## FeCoMn2 in Fm-3m
MACE-MPA-0 (machine-learned potential) results
E_form: 0.01 eV per atom

## HgZnSeTe in R3m
Stillinger-Weber (force field) results
bulk modulus: 53 GPa

## Bi2InSb3S9, sheet
PBE+D3(BJ) results
remark: doubtful
VBM depth below vacuum: 5.72 eV

## WSTe in P63mc
LDA results
E_form: -0.53 eV per atom

## NbTiSiGe in Pmm2
PBE results
remark: doubtful
average v_F: 4.513 10⁵ m/s

## Hf2GeSi3 in C2
PBEsol results
N(E) within ~0.2 eV of E_F: 0.302 states/eV per atom

## InAuSb2 in P3m1
LDA results
N(E) within ~0.2 eV of E_F: 0.515 states/eV per atom
average v_F: 6.660 10⁵ m/s

## Sc7InN8 in R-3m
revPBE results
theoretical E_g (direct): 1.161 eV

## CoNiCu in P3m1, +1.5% biaxial strain in the (10-10) plane, other dimensions held
LDA results
theoretical bandgap: 0.00 eV

## Ca2PbH6 in P-3m1
LAK results
remark: doubtful: it includes the strain energy of another functional's geometry
E_form: -0.29 eV per atom

## anti-NiAs-type NbN, +2.4% uniaxial strain along [0001]
PET-MAD-S 1.6 (machine-learned potential) results
remark: without LO-TO splitting
highest phonon wavenumber at q = 0 (without LO–TO splitting): 602 cm-1

## InGaCl2Br2 in C2/m
r²SCAN results
theoretical bandgap: 2.12 eV

## Cs4AlNbBr12 in R-3m
SevenNet-l3i5 (machine-learned potential) results
remark: without LO-TO splitting
highest phonon wavenumber at q = 0 (without LO–TO splitting): 261 cm-1

## Ba2ScVN4 in P4mm, -1.2% biaxial strain in the (100) plane
PBE results
cell volume per atom: 16.4 Å³/atom

## δ-TiCu
r²SCAN results
N(E) within ~0.2 eV of E_F: 1.256 states/eV per atom
average v_F: 3.769 10⁵ m/s

## Mo2S3Se in P3m1
GFN1-xTB (tight binding) results
remark: doubtful: it relaxed to a cell whose proportions differ from the given one's by over 8%
cell volume per atom: 18.5 Å³/atom